When monoclinic V2SeS3 (space group No. 6) is calculated with r²SCAN+rVV10, the average Bader volume per V atom is 8.9 Å3, the average Bader volume per Se atom is 24.7 Å3 and the average Bader volume per S atom is 22.5 Å3.

When YSc2In3 (space group P4/mmm) is calculated with r2SCAN meta-GGA, the average Bader volume per Y atom is 18.6 Å3, the average Bader volume per Sc atom is 13.6 Å3 and the average Bader volume per In atom is 32.0 Å3.

We ran r²SCAN+U+rVV10 on monoclinic Tl2MnPdBr6 (space group No. 12) and found that its volume is 28.3 Å3/atom.

We ran HSE06 hybrid DFT on ReTcO6 (space group Fm-3m) and found that its calculated band gap is 0.00 eV.

We ran r2SCAN meta-GGA on monoclinic Zr4Pd2In5 (space group No. 10) and found that its average Bader volume per Zr atom is 16.4 Å3, its average Bader volume per Pd atom is 21.1 Å3 and its average Bader volume per In atom is 24.8 Å3.

When cubic BaCaAgZn (space group No. 216) is calculated with r2SCAN meta-GGA, the colour parameter L* is 72, the a* coordinate in CIELAB color space is 7, the CIE b* is -5 and the colour coordinate C* (CIELAB) is 8.

When triclinic C16H18NPS2 (space group No. 2) is calculated with r²SCAN+rVV10, the closest H–N contact distance is 1.02 Å, the closest C–H contact distance is 1.08 Å, the closest C–N contact distance is 1.32 Å, the dNN(C–C) is 1.39 Å, the closest C–S contact distance is 1.66 Å and the closest C–P contact distance is 1.80 Å.

We ran r²SCAN+U on monoclinic CaBiCoO5 (space group No. 14) and found that its average Ca Bader charge is 1.64 e, its average Bi Bader charge is 2.54 e, its average Co Bader charge is 1.68 e and its average O Bader charge is -1.17 e.

We ran r2SCAN meta-GGA on orthorhombic YRhGa2 (space group No. 63) and found that its calculated band gap is 0.00 eV.

When Zr2CTe (space group R3m) is calculated with r2SCAN meta-GGA, the carbon electric field gradient (Vzz) is 0.05 ×10²¹ V/m², the asymmetry parameter η of the C EFG tensor is 0.00, the tellurium electric field gradient (Vzz) is 9.28 ×10²¹ V/m² and the asymmetry parameter η of the Te EFG tensor is 0.00.

We ran r2SCAN meta-GGA on tetragonal NiPt9In2 (space group No. 123) and found that its n(Ni 3d) per atom summed over filled states is 8.6, its centroid of the occupied Ni 3d PDOS (EF = 0) is -2.40 eV, its n(Pt 5d) per atom summed over filled states is 9.0, its centroid of the occupied Pt 5d PDOS (EF = 0) is -3.29 eV, its n(In 5s) per atom summed over filled states is 1.1 and its centroid of the occupied In 5s PDOS (EF = 0) is -6.66 eV.

We ran r2SCAN meta-GGA on NbNi4Zn (space group F-43m) and found that its volume magnetization μ0M is 0.073 T and its electron spin polarisation at εF is 28 %.

When La4As2O4S5 (space group P1) is calculated with r²SCAN shifted to the HSE06 gap, the calculated excess of the optical onset over the energy gap is 0.12 eV, the absorption threshold for vertical transitions at α = 10 μm⁻¹ is 3.46 eV, the α_direct at λ = 589 nm is 0.00 per μm and the ideal solar conversion efficiency of a 0.5 micron thick PV cell without phonon-assisted absorption is 7.5 %.

When LaCuAuIn (space group F-43m) is calculated with r2SCAN meta-GGA, the density of states at the Fermi level with spin-orbit coupling is 0.40 per eV per atom.

When monoclinic PbTi(PO4)2 (space group No. 15) is calculated with r2SCAN meta-GGA, the elastic tensor component C46 is 6.3 GPa.

We ran HSE06 hybrid DFT on triclinic MgV6O5F19 (space group No. 1) and found that its calculated smallest direct band-gap energy Eg,dir is 3.01 eV.

We ran r2SCAN meta-GGA on tetragonal La5Au4Ga (space group No. 123) and found that its volume is 26.9 Å3/atom.

We ran r2SCAN meta-GGA on K2YIO6 (space group Fm-3m) and found that its average Bader volume per K atom is 16.9 Å3, its average Bader volume per Y atom is 12.3 Å3, its average Bader volume per I atom is 8.1 Å3 and its average Bader volume per O atom is 14.2 Å3.

When rhombohedral Zr6RhPd (space group No. 148) is calculated with r2SCAN meta-GGA, the DOS(EF) is 0.99 per eV per atom.

We ran r2SCAN meta-GGA on CsCl-type GdCd (space group No. 221) and found that its bulk modulus B0 is 57 GPa.

When orthorhombic RhPSe (space group No. 31) is calculated with r2SCAN meta-GGA, the electron effective mass is 0.44 m0.

We ran r2SCAN meta-GGA on orthorhombic TlVO(SO4)2 (space group No. 19) and found that its elastic tensor component C44 is 11.1 GPa, its elastic tensor component C55 is 26.3 GPa and its elastic tensor component C66 is 19.1 GPa.

When triclinic NiPd2Cu3 (space group No. 2) is calculated with r2SCAN meta-GGA, the Ni-3d N(EF) per eV per Ni atom is 1.53, the Pd-4d N(EF) per eV per Pd atom is 0.42 and the Cu-3d N(EF) per eV per Cu atom is 0.16.

We ran r²SCAN+rVV10 on SrS3 (space group Aea2) and found that its electron effective mass is 1.10 m0.